Simulation summary

Formula	Space group	Method	Remark	Energy relative to the composition-weighted average of CaPo and CaTe in their Fm-3m forms [meV/atom]
Ca2PoTe	P4/mmm, no. 123	RPA@r2SCAN	-	3.293
Ca4Po3Te	Pm-3m, no. 221	hybrid DFT (HSE06)	doubtful: it includes the strain energy of another functional's geometry	4.092